Ti6In2N (space group Fm-3m)
functional: PBEsol
remark: without LO-TO splitting
highest-frequency Γ mode without LO–TO splitting: 524 cm⁻¹

TaTi2O6 (space group P-31m)
functional: PBEsol
remark: without LO-TO splitting
highest-frequency Γ mode without LO–TO splitting: 760 cm⁻¹

Ti4In3 (space group P63/m)
functional: PET-OMat-S (machine-learned potential)
remark: without LO-TO splitting
highest-frequency Γ mode without LO–TO splitting: 221 cm⁻¹

ZrNbSb (space group I4/mmm)
functional: PET-OMAD-S (machine-learned potential)
remark: without LO-TO splitting
highest-frequency Γ mode without LO–TO splitting: 226 cm⁻¹

Ba2Ir3O8 (space group C2/m)
functional: MACE-MPA-0 (machine-learned potential)
remark: without LO-TO splitting
highest-frequency Γ mode without LO–TO splitting: 542 cm⁻¹

NbV2Ga2 (space group C2/m)
functional: PBEsol
remark: without LO-TO splitting
highest-frequency Γ mode without LO–TO splitting: 284 cm⁻¹

Pd4AgO8 (space group C2/m)
functional: PBEsol
remark: without LO-TO splitting
highest-frequency Γ mode without LO–TO splitting: 562 cm⁻¹

ZrTeHI (space group R3m)
functional: rVV10
remark: without LO-TO splitting
highest-frequency Γ mode without LO–TO splitting: 881 cm⁻¹

Mg3Y3PtPd2 (space group P-62m)
functional: PET-OMat-S (machine-learned potential)
remark: without LO-TO splitting
highest-frequency Γ mode without LO–TO splitting: 279 cm⁻¹

CsRbHCl (space group R3m)
functional: PBEsol+D3(BJ)
remark: without LO-TO splitting
highest-frequency Γ mode without LO–TO splitting: 598 cm⁻¹

Co3Ni2Ag (space group P-6m2)
functional: r2SCAN
remark: without LO-TO splitting
highest-frequency Γ mode without LO–TO splitting: 277 cm⁻¹

Sc3Ru2Ga (space group P4/mmm)
functional: PBEsol
remark: without LO-TO splitting
highest-frequency Γ mode without LO–TO splitting: 317 cm⁻¹

MgCd3HgTe5 (space group Cm)
functional: PET-OMat-S (machine-learned potential)
remark: without LO-TO splitting
highest-frequency Γ mode without LO–TO splitting: 240 cm⁻¹

Fe2Pd8Au (space group C2/m)
functional: MACE-MPA-0 (machine-learned potential)
remark: without LO-TO splitting
highest-frequency Γ mode without LO–TO splitting: 206 cm⁻¹

Ti2Ni2Al (space group P4/mbm)
functional: EAM (force field)
remark: without LO-TO splitting
highest-frequency Γ mode without LO–TO splitting: 320 cm⁻¹

Th2NBiO (space group I-4m2)
functional: MACE-MPA-0 (machine-learned potential)
remark: without LO-TO splitting
highest-frequency Γ mode without LO–TO splitting: 419 cm⁻¹